DFT results

Compound, Case, Method, Remark, Result
Mo replacing Si near the interface of amorphous SiO2 on a single MoS2 layer, "distance to interface 2 = 5.3 Å, in a-SiO2, O coordination number 4", HSE06+D3(BJ), one site in one model, "net spin moment (charge state 0) 2 μB; length of the Mo atom's shortest bond, to O (charge state 0) 1.884 Å; intrinsic atomic orbital (IAO) charge of the Mo atom (charge state 0) 1.65 e; largest Hirshfeld spin of one atom, on Mo (charge state 0) 1.57 μB"
"N replacing O, plus added H, near the interface of an amorphous Al2O3 layer on amorphous In3GaZn2O8", distance from interface 1 into the amorphous In3GaZn2O8: 2.4 Å, HSE, one site in one model; the passivant doesn't stay bonded at the defect, "net spin moment (charge state +1) 1 μB; largest Hirshfeld spin of one atom, on N (charge state +1) 0.77 μB"
interstitial oxygen near the 4H-SiC(1-100)/SiO2 interface, "0.0 Å into 4H-SiC from interface 2, bonded to 1 C + 1 Si at charge +1 and to 2 Si at charge -2", HSE, one site in one model, "net spin moment (charge state 0) 0.00 μB; length of the O atom's shortest bond, to C (charge state 0) 1.443 Å; intrinsic atomic orbital (IAO) charge of the O atom (charge state 0) -0.65 e"
Zn on Al's site near the interface of amorphous Al2O3 on amorphous InGa3Zn2O8, "4.8 Å into the amorphous Al2O3 from interface 2, at a site bonded to 5 O", HSE, one site in one model, "net spin moment (charge state -1) 0.00 μB; length of the Zn atom's shortest bond, to O (charge state -1) 1.931 Å; intrinsic atomic orbital (IAO) charge of the Zn atom (charge state -1) 1.56 e"
single Cl atom on free-standing 1L h-BN with a 5-7-7-5 Stone–Wales defect, "landing site on approach from the lower side, the relaxed defect's two faces being inequivalent (one labelled upper)", RPBE-D3(0) on r2SCAN+rVV10 geometries, bonds of the sheet break open; new bonds form within the sheet; the atom heals the defect, net spin moment 1 μB
an O vacancy with 2 N in place of 2 O beside it near the interface of amorphous HfO2 on amorphous SiO2, 0.3 Å into the amorphous HfO2 from interface 1, HSE, one site in one model; involves a charge at which two N have bonded as N2 or its anion; the defect moves or rebonds away from this site, "net spin moment (charge state +4) 2 μB; largest Hirshfeld spin of one atom, on N (charge state +4) 1.24 μB"
an N vacancy with added 2 H near the interface of Si3N4 on the polar faces of Al0.25Ga0.75N, "1.2 Å into the amorphous Si3N4 from interface 1, the metal face, (0001), of Al0.25Ga0.75N against Si3N4", HSE, one site in one model, "net spin moment (charge state 0) 1 μB; largest Hirshfeld spin of one atom, on Ga (charge state 0) 0.35 μB"
interstitial H near the interface of amorphous HfO2 on monolayer WSe2, "4.0 Å into the amorphous HfO2 from interface 1, bonded to 1 O at charge +1, bonded to 2 Hf at charge -1", HSE06+D3(BJ), one site in one model, "net spin moment (charge state -1) 0.00 μB; length of the H atom's shortest bond, to Hf (charge state -1) 2.011 Å; intrinsic atomic orbital (IAO) charge of the H atom (charge state -1) -0.28 e"
"Si dangling bond with O_3 back-bonding and an added F, near the SiO2-on-Si(111) interface", distance from interface 2 into the amorphous SiO2: 4.8 Å, HSE, one site in one model, "net spin moment (charge state 0) 0.00 μB; length of the F atom's shortest bond, to Si (charge state 0) 1.571 Å; intrinsic atomic orbital (IAO) charge of the F atom (charge state 0) -0.53 e"
interstitial In near the interface of amorphous SiO2 on amorphous InGaZnO4 (model 2), "5.1 Å into the amorphous InGaZnO4 from interface 1, bonded to 5 O at charge +3", HSE, one site in one model; the defect moves or rebonds away from this site, "net spin moment (charge state +3) 0.00 μB; length of the In atom's shortest bond, to O (charge state +3) 2.067 Å; intrinsic atomic orbital (IAO) charge of the In atom (charge state +3) 1.24 e"
a Si vacancy near the interface of Al2O3 on Si(001), "0.2 Å into the Si from interface 1, the upper (001) face of Si against Al2O3, at a site bonded to 2 O + 2 Si", HSE, one site in one model; its rebonding leaves an atom further out short of a bond, "net spin moment (charge state 0) 0.00 μB; shortest distance across the vacancy, O-O (charge state 0) 2.35 Å"
an O vacancy with added H near the interface of HfO2/SiO2 on Si(001), "0.1 Å into the amorphous SiO2 from interface 1, the upper (001) face of Si against SiO2", HSE, one site in one model, "net spin moment (charge state +1) 0.00 μB; length of the H atom's shortest bond, to Si (charge state +1) 1.657 Å; intrinsic atomic orbital (IAO) charge of the H atom (charge state +1) -0.18 e"